Computed values

## AuHO2, nanosheet, εxx = +1.5%, other strain components zero, x ∥ shortest lattice vector
LDA results
computed lowest direct band-gap energy E_dir: 1.476 eV